{"formula": "Li2ZrS3", "sg": "C2/c, monoclinic", "xc": "r²SCAN", "formation enthalpy [eV atom⁻¹]": -1.71}
{"formula": "ThZn2C2", "sg": "P-3m1, trigonal", "xc": "r²SCAN", "formation enthalpy [eV atom⁻¹]": 0.02}
{"formula": "Zr2N", "sg": "P42/mnm, tetragonal", "xc": "r²SCAN", "formation enthalpy [eV atom⁻¹]": -1.38}
{"formula": "VO(PO4) (vanadyl phosphate)", "sg": "P4/n, tetragonal", "xc": "r²SCAN+rVV10", "formation enthalpy [eV atom⁻¹]": -2.48, "lab value": "VO(PO4) (phase not stated): formation enthalpy -1658.5 kJ/mol (298 K)"}
{"formula": "Al7Si2N9", "sg": "Pnma, orthorhombic", "xc": "r²SCAN", "formation enthalpy [eV atom⁻¹]": -1.45}
{"formula": "NaN3 (sodium azide)", "sg": "Pmmn, orthorhombic", "xc": "HSE06", "formation enthalpy [eV atom⁻¹]": 0.01, "lab value": "NaN3 (R-3m): formation enthalpy 22 kJ/mol, or 0.057 eV/atom (298 K)"}
{"formula": "Mg3Pd2AuH3", "sg": "Pmmm, orthorhombic", "xc": "r²SCAN", "formation enthalpy [eV atom⁻¹]": -0.42}
{"formula": "K5CdAs2", "sg": "P-3m1", "xc": "r²SCAN+rVV10", "formation enthalpy [eV atom⁻¹]": -0.43}